Calculated properties

Calculations on hexagonal boron nitride strained by (0%, +1%) with C replacing the B atoms at (-1,-1), (0,0), (1,0), (1,1) and the N atoms at (-1,-1), (0,0), (1,0) and with Be replacing the B atom at (0,-1) with PBE yield a ZPL position of 2.531 eV, a Huang–Rhys parameter S of 0.614, an excited-state radiative lifetime of 2.71 ns and a triplet level above the ground state of 2.30 eV.
Calculations on NV⁻ in 3C-SiC (3 side Ge, ε = (−2, −2, 0)%) with PBE yield a ZPL position of 1.392 eV, a Huang–Rhys parameter S of 1.59 and a Stark dipole Δμ$_{z}$ of 1.73 D.